Computed values

Formula & Space group & System & Method & Remark & Result \\
\hline
CuRh$_4$Fe$_5$ & P4/m, #83 & - & MACE-MPA-0 (machine-learned potential) & - & elastic constant C44 109.0 GPa; Poisson's ratio (Hill average) 0.382; longitudinal speed of sound in a polycrystal 5.171 km/s; transverse speed of sound in a polycrystal 2.258 km/s; elastic Debye temperature 319.1 K \\
Al$_3$ScO$_6$ & Pm, #6 & in the GaAl$_3$O$_6$ lattice & DFT (PBE) & - & mean distance to the nearest neighbour 1.863 Å; mean distance from the Sc site to its 5 nearest neighbours 1.958 Å \\
Ta$_6$ZrC$_7$ & R$\bar{3}$m, #166 & uniaxial strain ∥ [0001]: +2% & DFT (PBEsol) & - & lattice constant a 3.144 Å; lattice constant c 55.30 Å; density 13.27 g/cm³; mean distance to the nearest neighbour 2.233 Å; shortest distance from C to its first shell of neighbours 2.217 Å; longest distance from C to its first shell of neighbours 2.315 Å \\
Zr$_3$Ag$_2$La$_2$O$_{10}$ & I4/mmm, #139 & - & rVV10 & - & computed band gap 1.52 eV \\
In$_3$Sc$_2$YN$_6$ & C2/m, #12 & +0.5% biaxial strain parallel to (010) & revTPSS & - & mean electron mass 0.20 m_e \\
MoWN$_2$ & P3m1, #156 & P3m1 ordering, 12% unlike pairs & rSCAN & - & density of states within about 0.4 eV of the Fermi level 0.372 states/eV per atom \\
Ge2TeSe & Pmc21 & -1.2% biaxial strain in the (001) plane & rVV10 & - & volume 27.4 Å³/atom \\
ZrSnO4 & Cmmm & - & DFT (PBEsol) & without LO-TO splitting & top optical phonon 745 cm-1 \\
Fe3Co2Pd2 & R3m & -3.6% uniaxial strain along [0001] & DFT-LDA & - & mean transverse strain 1.449 % \\
FeLiAs & P4/nmm, #129 & uniaxial strain ∥ [001]: +0.5% & rev-vdW-DF2 & - & net moment 0.09 μB/atom \\
AuAgI$_2$ & P3m1, #156 & - & DFT (PBEsol) & - & mean electron mass 0.07 m_e \\
Zr$_2$CN & C2/m, #12 & uniaxial strain ∥ [010]: -1.6% & DFT-LDA & - & lattice constant a 12.24 Å; lattice constant b 3.156 Å; lattice constant c 7.797 Å; density 7.224 g/cm³; mean distance to the nearest neighbour 2.259 Å; shortest distance from C to its first shell of neighbours 2.248 Å \\